{"formula": "Si27C18O45H54 model of porous organosilicate glass (SiCOH) with two methyls for every three silicon atoms", "case": "one Cl2 molecule, static structure, most stable location in one simulation box, center-to-nearest-atom distance in undisturbed glass: 2.94 Å, shortest contact: Cl···O 2.80 Å", "xc": "r2SCAN+rVV10", "remark": "the glass is a bond-switching model; for the intact gas, which may also react with the glass", "Bader charge of the molecule [e]": -0.02, "bond length in the molecule [Å]": 1.995, "largest displacement of an atom of the glass [Å]": 0.27, "strain energy of the glass [eV]": 0.02}
{"formula": "hydrogenated amorphous silicon carbide (SiC:H) with 42% H (modelled as Si40C44H60)", "case": "one CO molecule, at one cell's bottleneck, in a ring of 10 Si and 10 C atoms, centred 1.61 Å from the nearest atom of the undisturbed glass, closest contact C to H 1.85 Å, at the transition state", "xc": "r2SCAN+rVV10", "remark": "the glass is a bond-switching model; for the intact gas, which may also react with the glass", "Bader charge of the molecule [e]": -0.11, "bond length in the molecule [Å]": 1.144, "largest displacement of an atom of the glass [Å]": 1.09, "strain energy of the glass [eV]": 0.97}